First-principles data

1. SnZnPb₂Te₄ [R3m]: PET-OMAD-S (machine-learned potential) atomic volume 29.8 Å³/atom